{"formula": "HgZn2SSe2", "sg": "Imm2", "xc": "GGA-PBEsol", "directionally averaged hole effective mass (harmonic mean) [m0]": 0.122, "Hill-averaged shear modulus G_H [GPa]": 23.47, "Hill-averaged Young's modulus [GPa]": 62.68, "Poisson's ratio from the Hill-averaged bulk and shear moduli": 0.335, "aggregate compressional wave velocity V_P [km s⁻¹]": 3.914}